Simulation summary

LaGeH in Pnma, temperature: 300 by r2SCAN => four-phonon contribution to the total scattering rate of heat-carrying phonons at room temperature (BTE, r2SCAN) 6.8 %, r2SCAN BTE mean free path Λ$_{50}$ at 50% thermal conductivity accumulation at room temperature 33.3 nm
CaAlSiH in P3m1 by r2SCAN+rVV10 => elastic shear modulus 44 GPa, tensile modulus 105 GPa
MgGa$_{2}$Te$_{4}$ in I$\bar{4}$ by HSEsol => V/N 31.5 Å^3/atom
Ru$_{3}$Al$_{2}$B$_{2}$ in Cmmm by isotropic Eliashberg theory in r2SCAN => superconducting critical temperature T$_{c}$ from the isotropic Eliashberg equations 9.2 K